Calculated properties

[DFT (r2SCAN)] SrNb8O14 (Pbam): density = 6.19 g/cm³, energy above competing phases = -29 meV/atom, cohesive energy = 6.81 eV/atom
[DFT (r2SCAN)] ordered Cd0.25Zn0.75Se (P-43m): density = 5.36 g/cm³, energy above competing phases = 14 meV/atom, cohesive energy = 2.76 eV/atom
[DFT (r2SCAN)] CaPd3Ga2 (P6/mmm): density = 7.76 g/cm³, energy above competing phases = 11 meV/atom, cohesive energy = 4.15 eV/atom, states at Fermi level = 0.21 per eV per atom
[DFT (r2SCAN)] ordered Rb0.25Na0.75Li3GeO4 (I4/m): density = 3.31 g/cm³, energy above competing phases = -7 meV/atom, cohesive energy = 4.42 eV/atom
[DFT (r2SCAN)] ordered MnGa0.5Al0.5 (Pmmm): density = 6.13 g/cm³, energy above competing phases = -2 meV/atom, cohesive energy = 3.51 eV/atom, states at Fermi level = 0.33 per eV per atom
[r2SCAN+rVV10] Al2Te3 (Cc): density = 4.56 g/cm³, energy above competing phases = -18 meV/atom, cohesive energy = 3.51 eV/atom [measured: Al2Te3 (defect wurtzite): density 4.5 g/cm³; Al2Te3 (phase not stated): cohesive energy 3.36 eV per atom (heats of formation)]
[DFT (r2SCAN)] HfNbSn (Cmce): density = 10.34 g/cm³, energy above competing phases = -3 meV/atom, cohesive energy = 5.70 eV/atom, states at Fermi level = 0.43 per eV per atom
[DFT (r2SCAN)] Sr-åkermanite (Sr2MgSi2O7): density = 3.69 g/cm³, energy above competing phases = -18 meV/atom, cohesive energy = 6.11 eV/atom
[DFT (r2SCAN)] Ti2NbMo2 (R-3m): density = 7.67 g/cm³, energy above competing phases = 0 meV/atom, states at Fermi level = 1.06 per eV per atom
[DFT (PBEsol)] TiCrC2 (P6_3/mmc): density = 5.80 g/cm³, energy above competing phases = 34 meV/atom, states at Fermi level = 0.10 per eV per atom
[r2SCAN+rVV10] spinel ZnGa2O4 (Fd-3m), spin polarisation off: density = 6.23 g/cm³, cohesive energy = 4.81 eV/atom [measured: ZnGa2O4 (spinel, Fd-3m): density 6.08 g/cm³ (X-ray density)]
[DFT (PBEsol)] ordered HgTe0.2Se0.8 (P3m1): density = 8.02 g/cm³, energy above competing phases = 16 meV/atom, states at Fermi level = 0.04 per eV per atom
[DFT (r2SCAN)] CaIrIn2 (Cmcm): density = 8.57 g/cm³, energy above competing phases = -38 meV/atom, cohesive energy = 4.06 eV/atom, states at Fermi level = 0.49 per eV per atom
[r2SCAN+rVV10] TlSrCl3 (Cmcm): density = 4.38 g/cm³, energy above competing phases = 44 meV/atom, cohesive energy = 3.86 eV/atom
[DFT (r2SCAN)] Sc11Ga20WO48 (F222): density = 5.54 g/cm³, energy above competing phases = 87 meV/atom, cohesive energy = 5.67 eV/atom
[r2SCAN+U] Sc3MoO6 (Ia-3): density = 4.52 g/cm³, energy above competing phases = -12 meV/atom